Simulation summary

Task: estimate the r2SCAN result for Mg2Rh12B7 (magnesium rhodium boride) [P-6].
Answer: imaginary part of the dielectric constant due to interband transitions at 0.5 eV 80, imaginary part of the dielectric constant due to interband transitions at 0.75 eV 59, imaginary part of the dielectric constant due to interband transitions at 1 eV 48, imaginary part of the dielectric constant due to interband transitions at 1.25 eV 43, imaginary part of the dielectric constant due to interband transitions at 1.5 eV 34 and imaginary part of the dielectric constant due to interband transitions at 2 eV 26

Q: What does r2SCAN give for YbAg3Al2 intermetallic [Cmmm]?
A: The imaginary part of the dielectric constant due to interband transitions at 0.5 eV is 136, the imaginary part of the dielectric constant due to interband transitions at 0.75 eV is 49, the imaginary part of the dielectric constant due to interband transitions at 1 eV is 32, the imaginary part of the dielectric constant due to interband transitions at 1.25 eV is 21, the imaginary part of the dielectric constant due to interband transitions at 1.5 eV is 12 and the imaginary part of the dielectric constant due to interband transitions at 2 eV is 11.

Q: What does r2SCAN give for Cu4Au3Zn4 intermetallic [Immm]?
A: The imaginary part of the dielectric constant due to interband transitions at 0.5 eV is 52, the imaginary part of the dielectric constant due to interband transitions at 0.75 eV is 28, the imaginary part of the dielectric constant due to interband transitions at 1 eV is 20, the imaginary part of the dielectric constant due to interband transitions at 1.25 eV is 16, the imaginary part of the dielectric constant due to interband transitions at 1.5 eV is 9.6 and the imaginary part of the dielectric constant due to interband transitions at 2 eV is 4.5.

Q: What does r2SCAN give for WPd12In3 intermetallic [P4/mmm]?
A: The imaginary part of the dielectric constant due to interband transitions at 0.5 eV is 50, the imaginary part of the dielectric constant due to interband transitions at 0.75 eV is 54, the imaginary part of the dielectric constant due to interband transitions at 1 eV is 52, the imaginary part of the dielectric constant due to interband transitions at 1.25 eV is 49, the imaginary part of the dielectric constant due to interband transitions at 1.5 eV is 46 and the imaginary part of the dielectric constant due to interband transitions at 2 eV is 26.

Task: estimate the r²SCAN+rVV10 result for Ba2GaAsN [P21/m].
Answer: imaginary part of the dielectric constant due to interband transitions at 0.5 eV 5.9, imaginary part of the dielectric constant due to interband transitions at 0.75 eV 2.9, imaginary part of the dielectric constant due to interband transitions at 1 eV 6.2, imaginary part of the dielectric constant due to interband transitions at 1.25 eV 5.3, imaginary part of the dielectric constant due to interband transitions at 1.5 eV 5.9 and imaginary part of the dielectric constant due to interband transitions at 2 eV 4.8

Q: What does r2SCAN give for Au2TiSn intermetallic [P4/mmm]?
A: The imaginary part of the dielectric constant due to interband transitions at 0.5 eV is 68, the imaginary part of the dielectric constant due to interband transitions at 0.75 eV is 70, the imaginary part of the dielectric constant due to interband transitions at 1 eV is 41, the imaginary part of the dielectric constant due to interband transitions at 1.25 eV is 34, the imaginary part of the dielectric constant due to interband transitions at 1.5 eV is 27 and the imaginary part of the dielectric constant due to interband transitions at 2 eV is 22.

Task: estimate the r2SCAN result for MnAu7 [I4/mmm].
Answer: imaginary part of the dielectric constant due to interband transitions at 0.5 eV 43, imaginary part of the dielectric constant due to interband transitions at 0.75 eV 20, imaginary part of the dielectric constant due to interband transitions at 1 eV 22, imaginary part of the dielectric constant due to interband transitions at 1.25 eV 22, imaginary part of the dielectric constant due to interband transitions at 1.5 eV 12 and imaginary part of the dielectric constant due to interband transitions at 2 eV 8.6

Q: What does r2SCAN give for Sc6Te3Se2S [C2/m]?
A: The imaginary part of the dielectric constant due to interband transitions at 0.5 eV is 41, the imaginary part of the dielectric constant due to interband transitions at 0.75 eV is 34, the imaginary part of the dielectric constant due to interband transitions at 1 eV is 23, the imaginary part of the dielectric constant due to interband transitions at 1.25 eV is 22, the imaginary part of the dielectric constant due to interband transitions at 1.5 eV is 19 and the imaginary part of the dielectric constant due to interband transitions at 2 eV is 8.1.